Within PBEsol ΔSCF on HSE06 geometries, an O atom (bonded to 2 Hf at 1.90 to 2.03 Å with an angle of 127°; 4.1 Å from the defect's centre; 2.4 Å into the amorphous HfO2 from the interface) at an O vacancy (charge +1; spin moment 1 μB; 3.2 Å into the amorphous HfO2 from the interface) in a stack of HfO2 on Si(001) (remark: atoms' shifts narrowly missed their lab check; one small model of the interface) is found to have a core-hole relaxation contribution to the O 1s chemical shift vs. the defect-free a-HfO2 interior average of -0.30 eV.

The band of the Si-O stretch of O bonded to Hf and Si (mixed with the Hf-O stretch of O bonded to Hf and Si; one mode per cell) at the reacting site before the step Hf-O-H* + AlMe3 → Hf-O-AlMe2* + CH4 (earlier: HfCl4 binds at O-H and loses Cl as HCl, then H2O replaces the grafted group's Cl with OH, releasing HCl (three times)) on α-cristobalite SiO2(101) surface with 4.9 single silanol groups per nm² (supercell cross-section 1.6 nm²) was studied in PBEsol (remark: not checked against measurements), where its surface-normal component of the infrared intensity per cell equals 210 km/mol.